First-principles data

When a free-standing (100) slab of polar orthorhombic (Pca21) HfO2 with 6 cation layers (1 Ca_Hf (2nd cation layer) + 1 V_O per 1×2 cell, cell area 51 Å², clean slab, polar axis ∥ [001]) is calculated with one-shot HSE06 on r²SCAN+rVV10 orbitals and geometries (remark: not checked against measurements; includes a move of the O vacancy to the surface), the solution energy per calcium atom from rock-salt CaO, releasing monoclinic HfO2 is 0.514 eV per Ca.